Calculated properties

When SrIr2Al3 (P6/mmm, no. 191) is calculated with r²SCAN, the ΔE_f is -0.7 eV/atom.
When TaAu4 (I4/mmm, no. 139) is calculated with GGA-PBEsol, the bulk elastic modulus is 187 GPa.
When Bi2Sn2Te2S3 (P-3m1) is calculated with r²SCAN+rVV10, the bulk elastic modulus is 37 GPa.
We ran derived from the RPA on the spins' coupling (on r²SCAN+U's orbitals) on MnRh2O4 (Fd-3m, no. 227) and found that its energy gain of the best antiparallel spin arrangement over parallel alignment in the random phase approximation is 7 meV per magnetic atom.
We ran r²SCAN+rVV10 on AgBiBr4 (P2/m, no. 10) and found that its average volume per atom is 31 Å³ per atom.
We ran r²SCAN on a dialuminum triselenide(0001) slab (R-3c, no. 167) and found that its specific surface energy is 0.2 J/m^2.
When Ba3CrO5 (I4/mcm, no. 140) is calculated with r²SCAN+U, the shear modulus of elasticity is 38 GPa and the modulus of elasticity is 99 GPa.
We ran r²SCAN+U on NaMnVO4 (Pnma, no. 62) and found that its shear modulus of elasticity is 36 GPa and its modulus of elasticity is 96 GPa.
We ran r²SCAN+rVV10 on K2Te (Fm-3m) and found that its calculated energy band gap is 2.5 eV.
When BaSbF5 (Pbcm, no. 57) is calculated with r²SCAN, the bulk elastic modulus is 30 GPa.
We ran r²SCAN on YNi2Ga (P63/mmc, no. 194) and found that its bulk elastic modulus is 102 GPa.
When a MgAl4O7(100) slab (C2/c, no. 15) is calculated with r²SCAN, the ionisation energy is 7.8 eV.